According to PBE, HfSiGeO6 in P2, #3 has a ⟨dNN⟩ (Hf site, 4-fold coordination) of 1.939 angstrom.

At the rSCAN level, Mn3Co3Sn2 in P-4m2, #115 (-2.4% (001) biaxial strain, out-of-plane dimension fixed) shows a calculated band-gap energy of 0.00 eV.

According to rVV10, W4SeTe7 in P3m1 has a bulk modulus K of 42 GPa.

At the PET-MAD-S 1.6+D3(BJ) (machine-learned potential) level, InGaNAs in P3m1, #156 shows a formation energy from the elements of -0.17 eV/atom.

At the PBE level, TiMo in Cmmm (-0.5% biaxial strain in the (001) plane) shows an atomic volume of 15.9 Å^3/atom.

At the PBEsol level, FeSi-type RuSi in P213 shows an isotropic shear modulus μ (Hill approximation) of 111.4 GPa, a Hill Young's modulus EH of 287.9 GPa, an elastic constant C11 of 332.1 GPa, an elastic constant C12 of 180.8 GPa and an elastic constant C44 of 144.2 GPa.

At the PBEsol level, Al6PAs2Sb3 in P3m1, #156 (+0.75% isotropic strain within the (0001) plane) shows a relative change in the (0001) interplanar spacing of -0.408 %.

According to vdW-DF-C09, Zr3C2 in P6_3/mmc, #194 (cell parameters taken from Ti3C2) has a density of states N(E) averaged over approximately EF ± 0.2 eV of 0.142 states/eV per atom.